Calculations on In on Hf's site next to N on O's site in monoclinic HfO2 in P21/c (in its lowest form at each charge) with DD-r2SCAN (remark: not checked against measurements) yield a lowest eigenvalue of the elastic dipole tensor in charge state +4, with the Fermi level at the VBM (positive for lattice expansion) of 8.2 eV, an intermediate principal component of the defect elastic dipole in charge state +4, Fermi energy at the valence-band maximum, positive for a defect that expands the host of 21.0 eV and an elastic dipole tensor, max. principal value (q = +4, EF at VBM, > 0 for expansion) of 22.0 eV.